Simulation summary

Formula	Case	Method	Remark	Core-level Ga 2p3/2 binding energy (from the vacuum level of the adsorbate-free surface, calibrated to one measured line) [eV]
amorphous InGaZnO4 surface with OH at an areal density of 6.9 nm⁻²	surface Ga atom (bonded to 4 O, and to N of the adsorbate; 0.8 Å below the adsorbate-free surface's top heavy atom) beside reacted Sn(NMe2)4 (turned into C8H25N4Sn (with H from the slab, on Ga and O)), coverage = 0.86/nm2	r2SCAN ΔSCF on r2SCAN+rVV10 geometries	its lab check passed, but had no case like this; one small patch, and a learned potential made the glass; the surface is metastable, as it has a lower form; its calibration, in a metal, may not carry over; other products may be lower	1122.06